DFT results

low-density amorphous structure of InGaZnO4 at 4.75 grams per cubic centimetre, O atom (bonded to 2 In and 1 Zn; 3.36 Å from the defect) at an O vacancy (charge 0; the missing O was bonded to 2 In and 1 Ga; nearest metals In at 1.7 Å, Ga at 1.7 Å, In at 1.8 Å, Zn at 3.4 Å and In at 3.8 Å) | r2SCAN (remark: such values missed their lab check; a learned potential made the glass) | quadrupole coupling C_Q of ¹⁷O: 3.18 MHz | field-gradient asymmetry η: 0.89